DFT results

Task: estimate the rigid-ion Morse (force field) result for the (11-20) surface of wurtzite MgO (P63mc) (5.0 Å film).
Answer: surface energy per unit area 1.3 J m-2
Experiment gives MgO (phase not stated) a surface energy of 1.2 J/m² (single crystal, 77 K, approximate mean effective surface energy to initiate cleavage, pre-cracked and tested at -196 C, double-cantilever beam cleavage).

Q: What does MACE-MPA-0 (machine-learned potential) give for a (110) slab of Na2CdSi (F-43m, cubic) (12.3-Å-thick slab)?
A: The surface energy per unit area is 0.3 J m-2.

Task: estimate the revPBE result for a (001) slab of TiVSi4 (P2/c, monoclinic) (8.1-Å-thick slab) (remark: doubtful: it includes the strain energy of another functional's geometry).
Answer: surface energy per unit area 2.3 J m-2

Q: What does revPBE+D3(BJ) give for a (110) slab of cubic aluminium nitride (F-43m, cubic) (20.1-Å-thick slab) (remark: doubtful: it includes the strain energy of another functional's geometry)?
A: The surface energy per unit area is 2.9 J m-2.

Task: estimate the PET-OMat-S (machine-learned potential) result for the (10-10) surface of TiCrP (P-62m) (11.1 Å film).
Answer: surface energy per unit area 2.4 J m-2

Task: estimate the DFT-r2SCAN result for a (100) slab of Cs2NF (Imm2, orthorhombic) (7.4-Å-thick slab) (remark: doubtful: it includes the strain energy of another functional's geometry).
Answer: surface energy per unit area -0.1 J m-2

Q: What does DFT (LDA) give for the (100) surface of RuNiGe2 (P21) (14.1 Å film) (remark: doubtful: it includes the strain energy of another functional's geometry)?
A: The surface energy per unit area is 1.8 J m-2.

Task: estimate the DFT-PBEsol result for a (010) slab of Ge2SiC (Cm, monoclinic) (7.9-Å-thick slab).
Answer: surface energy per unit area 1.1 J m-2

Q: What does MACE-MPA-0 (machine-learned potential) give for a (100) slab of ordered AlP0.5As0.5 (Pmn2_1, orthorhombic) (5.9-Å-thick slab)?
A: The surface energy per unit area is 0.7 J m-2.

Q: What does optB86b-vdW give for a (11-20) slab of hexagonal lanthanum oxysulphide (P-3m1, trigonal) (6.1-Å-thick slab) (remark: doubtful: it includes the strain energy of another functional's geometry)?
A: The surface energy per unit area is 1.2 J m-2.

Q: What does DFT (LDA) give for a (100) slab of ordered Zr0.5Ti0.5Si (Pmn2_1, orthorhombic) (5.6-Å-thick slab) (remark: doubtful: it includes the strain energy of another functional's geometry)?
A: The surface energy per unit area is 2.2 J m-2.

Task: estimate the DFT-r2SCAN result for a (10-10) slab of wurtzite magnesium telluride (7.9-Å-thick slab) (remark: doubtful: it includes the strain energy of another functional's geometry).
Answer: surface energy per unit area 0.3 J m-2